{"compound": "InN (space group P6_3mc) doped with 8.9×10²⁰ cm⁻³ of Sn replacing 2.78% of the In atoms", "system": "non-SOC calculation, ordered array of neutral impurities, host at its undoped r2SCAN lattice constants", "method": "TASK on r²SCAN geometries", "remark": "the same calculation in HSE06 missed its lab check", "height of the Fermi level above the valence band top [eV]": 2.052, "absorption-edge blueshift [eV]": 1.630, "conduction-electron optical mass m_opt [m0]": 0.391, "ħω_p [eV]": 1.77}
{"compound": "rearranged form of bare monoclinic HfO2(001), then modified (added HCl: 0.9 per nm²)", "system": "recoil ejection of Cl from the surface, outward normal impulse on the chlorine atom, bound to the surface via 2 hafnium neighbors and recessed 0.86 Å from the highest atom, 1.06 nm² simulation cell at 0 K", "method": "r²SCAN molecular dynamics", "remark": "not checked against measurements; the fragment may still share charge with the slab where its flight was stopped; from the kinematics of one elastic head-on hit from behind, so not a sputtering threshold", "minimum incident He ion energy to reach the recoil threshold [eV]": 18.8, "minimum incident Ne ion energy to reach the recoil threshold [eV]": 7.43, "minimum incident Ar ion energy to reach the recoil threshold [eV]": 6.89, "minimum incident Kr ion energy to reach the recoil threshold [eV]": 8.22, "minimum incident Xe ion energy to reach the recoil threshold [eV]": 10.3, "incident e⁻ energy at the onset of ejection by direct momentum transfer [keV]": 101}
{"compound": "α-quartz SiO2(10-10) with 7.6 vicinal silanols per nm²", "system": "reaction O-H* + AlMe3 → O-AlMe2* + CH4 (first ligand exchange), 1.31 nm² cell", "method": "r²SCAN+rVV10", "change in activation energy on including ZPE, with the adsorbed state as the initial state [eV]": -0.09, "ZPE contribution to the saddle-point energy relative to the separated reactants [eV]": -0.04, "ΔE_ZPE of adsorption, prior to reaction [eV]": 0.06, "ZPE correction to the reaction energy, separated reactants → separated products [eV]": 0.04}
{"compound": "reaction TiCpCl3* → TiCpCl2* + Cl* on Si/Ti-terminated C54-TiSi2(131) (axes a < b < c)", "method": "harmonic transition-state theory on rev-vdW-DF2", "remark": "this method missed its lab check on barriers; the barrier may be too low, as DFT didn't follow the whole path; it probably has a faster way to split", "log10 of the forward rate coefficient in s⁻¹ at 200 °C": 12.2, "log10 of the forward rate coefficient in s⁻¹ at 300 °C": 12.2, "log10 of the forward rate coefficient in s⁻¹ at 400 °C": 12.2, "log10 of the reverse reaction rate per site in s⁻¹ at unit coverages and 300 °C": -0.9, "log10 of the reaction probability per gas-surface collision at 300 °C": 0.0}